Calculated properties

PBEsol predicts that PdCu₂Al (P4/mmm) has an electronic DOS in a window of about ±0.2 eV centered on the Fermi energy of 0.413 states/eV per atom, an average Fermi velocity of 6.490 10⁵ m/s, a polycrystalline shear modulus in the Voigt-Reuss-Hill approximation of 58.03 GPa, an E_VRH of 155.8 GPa, a C11 of 208.1 GPa and a C12 of 161.4 GPa.

PBEsol predicts that CaZrSiGeO₇ (P1) ((001) biaxial strain, ε = -0.8%) has a ΔE vs. the undeformed cell of 1.263 meV per atom and a mean in-plane normal stress in the tension-positive convention of -1.688 GPa.

SevenNet-l3i5 (machine-learned potential) gives uranium monoantimonide (Pm3̄m) (remark: without LO-TO splitting) a maximum zone-center phonon frequency (no LO-TO splitting) of 135 cm⁻¹.

WC predicts that SiO2 (P42/mnm) (on the lattice of GeO2) has a CBM effective mass of 0.29 m_0. In experiments on SiO2 (amorphous), the electron mass is 0.5 m_e (film, tunnelling effective mass, thermally grown thin oxide, Fowler-Nordheim tunnelling).

PBEsol predicts that Cr₃Au₅ (Cmmm) (remark: not the ground state) has a volume of 16.3 A^3/atom.

r2SCAN+D3(BJ) gives TiSn₂S₆ (R3̄) a ρ of 4.000 g/cc, a mean nearest-neighbour distance of 2.487 Å, a cell parameter a of 6.242 Å, a length of lattice vector c of 17.63 Å and a Ti-site bond length averaged over the 6 nearest neighbours of 2.468 Å.

PBEsol predicts that TiNb5C3 (R3) has a volume of 13.6 A^3/atom.

r2SCAN+D3(BJ) predicts that ZrTi₂Se₆ (P3̄1m) has a ρ of 5.270 g/cc, a mean nearest-neighbour distance of 2.576 Å, a cell parameter a of 6.288 Å, a length of lattice vector c of 6.081 Å and a Ti-site bond length averaged over the 6 nearest neighbours of 2.565 Å.

HSE06 gives In₂Ga₃P₄As (Cm) an E_form of -0.41 eV/atom.

HSE06+D3 gives Hf₄ZrS₆Se₄ (P3m1) (under an applied pressure of 2 GPa) a calculated minimum direct band gap of 2.011 eV and a directionally averaged hole effective mass (harmonic mean) of 0.329 m_0.

HSEsol predicts that Sc₅In₂N₇ (C2/m) (C2/m chemical order, 33% hetero-pairs) (remark: doubtful: it includes the strain energy of another functional's geometry) has an E_rel (reference: C2/m ordering, 38% unlike pairs) of 0.475 meV per atom.

PBEsol gives In₄Al₂Sb₃As₃ (P4̄m2) ((001) biaxial strain, ε = -2.4%) a ΔE vs. the undeformed cell of 8.157 meV per atom and a mean in-plane normal stress in the tension-positive convention of -1.892 GPa.

LDA predicts that Mg₃Cd₂Zn₃Se₈ (Cm) (under an applied pressure of 12 GPa) has a directionally averaged hole effective mass (harmonic mean) of 0.386 m_0.

HSE06 predicts that InYSe₂ (C2/c) has a calculated band gap of 0.00 eV.

r2SCAN gives CdF2 (Pnma) (+3% biaxial strain in the (010) plane) (remark: doubtful: two programs disagree under PBEsol) a directionally averaged hole effective mass (harmonic mean) of 5.735 m_0.

vdW-DF-C09 gives C9H8BrNS (P-1) a calculated band gap of 1.87 eV.